Computed values

Calculations on the La-Y pair (La_Hf–Y_Hf) in polar orthorhombic HfO2 [Pca2_1] (charge -1, spin 1/2, about C1 symmetry, nucleus: Hf with 7 O at 2.04 to 2.25 Å, 4.07 Å from the atom with the most spin) with r²SCAN on HSE06 geometries (remark: this charge is never the stable one; the electron may be partly the host's own) yield a spin density integrated over the atom's Voronoi cell of 0.007 electrons.